DFT results

| crystal | symmetry | system | functional | result |
|---|---|---|---|---|
| MgRuNiAl | F-43m | - | SevenNet-l3i5 (machine-learned potential) | energy of formation -0.39 eV per atom |
| Au5Ag4Ge(101) surface | P4/mmm | 8.6 Å thin film | DFT-r2SCAN | density of states within about 0.2 eV of the Fermi level 0.312 states/eV per atom |
| Na2CdBr4 | Cmmm | - | SCAN+rVV10 | volume 28.0 Å³ per atom |
| AgSn2Bi | Cmcm | (001) surface, 17.1 Å film | GAM | density of states within about 0.2 eV of the Fermi level 0.501 states/eV per atom |